Simulation summary

With r2SCAN ΔSCF on r2SCAN+rVV10 geometries, we obtain for a surface Ti atom (bonded to 5 N, and to O of the adsorbate; 0.1 Å below the adsorbate-free surface's top heavy atom; one of 2 alike) beside reacted CF3COOH (split into C2F3O2 (on Ti) and H (on N)) on bare TiN(100) (coverage 0.86 per nm²) (remark: its lab check passed, but had no case like this; other products may be lower) a titanium 2p3/2 core-electron binding energy shift (ΔCEBE) from the same level in the substrate of 0.22 eV, an initial-state term of ΔEB(Ti 2p3/2) relative to the substrate line of 0.35 eV and a final-state term of ΔEB(Ti 2p3/2) relative to the substrate peak of -0.13 eV.
With r2SCAN ΔSCF on r2SCAN+rVV10 geometries, we obtain for a surface Ti atom (bonded to 7 Si, and to F and N of the adsorbate; 0.1 Å above the adsorbate-free surface's top heavy atom) beside reacted NF3 (split into N (on Si and Ti), F (on Si) and 2 × F (on Ti)) on pristine (001) facet of C54-type TiSi₂ (surface coverage 0.64 nm⁻²) (remark: its lab check passed, but had no case like this; the thin slab distorts; the surface is metastable, as it has a lower form; other products may be lower) a titanium 2p3/2 core-electron binding energy shift (ΔCEBE) from the same level in the substrate of 1.22 eV, an initial-state term of ΔEB(Ti 2p3/2) relative to the substrate line of 1.49 eV and a final-state term of ΔEB(Ti 2p3/2) relative to the substrate peak of -0.27 eV.